Computed values

| formula | symmetry | case | theory | remark | result | experimental value |
|---|---|---|---|---|---|---|
| chalcopyrite MgSnAs2 | I-42d | (110) surface | r2SCAN meta-GGA | on (110), C nearest to Sn, O to As and Mg | r²SCAN co-adsorption energy of adjacent CO2 fragments 0.86 eV | - |
| MoCa3O6 | P21/c, No. 14 | (110) facet | r2SCAN+rVV10 | - | surface energy per unit area 1.27 J m-2 | - |
| Al7BiTe16O44 | P1, No. 1 | - | r2SCANh | - | net magnetization 0.00 μB/atom | - |
| TlPb4Se5 | I4/mmm | (112) surface | r2SCAN+rVV10 | - | surface energy per unit area 0.39 J m-2 | - |
| SnBr2 | Pnma | - | r2SCAN+rVV10 | - | net magnetization 0.00 μB/atom | - |
| Nb2O5 | C2/m | - | HSE06 hybrid DFT | - | formation energy from the elements -2.67 eV per atom | Nb2O5 (phase not stated): formation enthalpy = -454.7 kcal/mol (298 K) |
| Ta12AlBi3O36 | Cm, No. 8 | (100) facet | r2SCAN meta-GGA | may be polar | surface energy per unit area 1.10 J m-2 | - |
| Cr2Hf2C3 | C2/m, No. 12 | - | GGA-PBEsol | - | volume 11.3 Å^3/atom | - |
| AgSn4 | Ccce | - | r2SCAN meta-GGA | - | bulk modulus K 57 GPa | - |
| Ir3Ge4 | Pnma, No. 62 | (011) facet | r2SCAN meta-GGA | - | E_vac − EF 4.77 eV | - |
| ZnH2C4O4 | C2/c, No. 15 | - | r2SCAN meta-GGA | - | net magnetization 0.00 μB/atom | - |
| B32PN31 | Imm2, No. 44 | - | HSE06+D3 | - | calculated band gap Eg 4.34 eV | - |
| Ge3As2P | C2/m, No. 12 | - | HSE06 hybrid DFT | - | calculated band gap Eg 0.99 eV | - |
| ThB2C | R-3m, No. 166 | (01-12) facet | GGA-PBEsol | - | E_vac − EF 3.19 eV | - |
| MoTa2O6 | P-31m, No. 162 | - | r2SCAN+U | - | ΔG(*OH) -0.45 eV; η_OER 1.57 V; ΔG_O* − ΔG_OH* 0.23 eV; absolute deviation of ΔG_O − ΔG_OH from 1.6 eV 1.37 eV | - |
| Bi2Sc3Se | P63/mmc, No. 194 | (10-10) facet | r2SCAN meta-GGA | on (10−10), N next to Sc, H to Bi and Sc | r2SCAN E_act for NH3_ads dissociation 0.74 eV; transition-state (TS) energy for NH3 splitting at the r2SCAN level -0.711 eV | - |